DFT results

CH3C(C)CHC(CH2)CH3* + O* → CH3C(C)CHC(CH)CH3* + OH* on Ru(0001) was studied in rev-vdW-DF2, where its length of the breaking C-H bond in the transition state equals 1.61 Å, its H-O separation at the saddle point for the nascent bond equals 1.27 Å, its abs(ν_imag) at the TS, rigid slab equals 1494 1/cm, its net Bader charge of the adsorbate at the transition state equals -1.51 e and its ZPVE correction to the forward barrier height equals -0.12 eV.

Within rev-vdW-DF2, the reaction CpH* → (Cp)* + H* on Mo(321) is found to have a length of the breaking C-H bond in the transition state of 1.21 Å, an abs(ν_imag) at the TS, rigid slab of 204 1/cm, a net Bader charge of the adsorbate at the transition state of -0.54 e and a ZPVE correction to the forward barrier height of -0.06 eV.

Within rev-vdW-DF2, *CCHCHCCHO → *CCHCHCCO + *H over Rh(211) is found to have a length of the breaking C-H bond in the transition state of 1.54 Å, an abs(ν_imag) at the TS, rigid slab of 744 1/cm, a net Bader charge of the adsorbate at the transition state of -1.01 e and a ZPVE correction to the forward barrier height of -0.19 eV.